Tl2CaNiF6 in No. 225; r2SCAN+U; E_form: -2.74 eV per atom
Mg2FeAsO6 in R3; r2SCAN+U; m_e* (∥ ab): 4.1 mₑ; m_e*[001]: 4.8 mₑ
TlTcHBr6 in P1; r2SCAN+rVV10; average spin moment per Tc atom including induced moments: 3 μ_B
Sr2Pt6GaGe in C2/m; DFT-r2SCAN; imaginary dielectric function ε_2 (interband only) at 3 eV: 15; imaginary dielectric function ε_2 (interband only) at 5 eV: 4.6
NaBa3SbO6 in R-3c; r2SCAN shifted to the HSE06 gap; ordinary-ray index of refraction at a wavelength of 589 nm: 1.91; index of refraction along c at a wavelength of 589 nm: 1.90
Tl2AgCuI4 in No. 121; DFT-HSE06; calculated direct gap E_g^dir: 1.80 eV; calculated energy gap including spin-orbit interaction: 1.52 eV; calculated minimum direct band gap with spin-orbit coupling: 1.52 eV
Ca5MnP4 in No. 8; DFT-r2SCAN; hole eff. mass (b direction): 0.62 mₑ; hole eff. mass (32° from [101]): 3.0 mₑ; hole eff. mass (11° from [10−1]): 7.3 mₑ
Ag5In2Sn in No. 139; DFT-r2SCAN; mean Bader atomic volume of silver: 19.3 Å3; mean Bader atomic volume of indium: 20.0 Å3; mean Bader atomic volume of tin: 21.7 Å3